At the DFT-r2SCAN level, an H atom (neighbours In at 1.85 Å (which has 4 O), In at 2.00 Å (5 O); nearest O at 2.48 and 2.65 Å) at an O vacancy holding two H (charge 0; as two H on metals; the missing O was bonded to 1 In, 1 Ga and 1 Zn; nearest metals Ga at 1.7 Å, Zn at 2.1 Å, In at 2.2 Å, Zn at 3.4 Å and Ga at 3.5 Å) in amorphous In-Ga-Zn-O (In:Ga:Zn = 2:1:2) (remark: such values missed their lab check, which had only other elements; a learned potential made the glass) shows a ²H quadrupolar coupling constant (C_Q) of 0.060 MHz and an electric field gradient asymmetry parameter of 0.14.
At the DFT-r2SCAN level, an H atom (of a hydroxyl; nearest O at 1.003 and 1.62 Å; its O has Zn at 1.98 Å (which has 4 O), Zn at 2.07 Å (4 O), Zn at 2.08 Å (4 O)) at interstitial H (charge -1; as a hydroxyl; nearest metals Zn at 2.2 Å, Zn at 2.4 Å, Zn at 2.5 Å, Zn at 2.5 Å and Zn at 2.6 Å) in amorphous InZnO_x (In/Zn = 1/2) (remark: such values missed their lab check, which had only other elements; a learned potential made the glass; it may ionize in a larger cell; metals trap two of the electrons, and in HSE06 such forms are almost never as stable as charge +1; includes a lasting rearrangement of the glass) shows a ²H quadrupolar coupling constant (C_Q) of 0.179 MHz and an electric field gradient asymmetry parameter of 0.08.
At the LAK on r²SCAN geometries level, an H atom (of a hydroxyl; nearest O at 0.980 and 1.73 Å; its O has Ga at 2.10 Å (which has 6 O), In at 2.13 Å (6 O), In at 2.33 Å (5 O)) at interstitial H (charge +1; as a hydroxyl; nearest metals Ga at 2.3 Å, In at 2.4 Å, Ga at 2.5 Å, In at 2.7 Å and Ga at 2.8 Å) in amorphous InGaO_x (In/Ga = 1/5) (remark: such values missed their lab check, which had only other elements; a learned potential made the glass) shows a ²H quadrupolar coupling constant (C_Q) of 0.235 MHz and an electric field gradient asymmetry parameter of 0.13.